Calculated properties

1. Sr2AuIn6 (P-3m1), Sn-for-In substitution, 1 in 36: PET-OMAD-S (machine-learned potential) substitution energy -0.1 eV